Computed values

ordered Mg<sub>0.5</sub>Zn<sub>0.5</sub>O (Cm, #8), (010) surface, t<sub>film</sub> = 6.5 Å by PBEsol → ionization energy 5.73 eV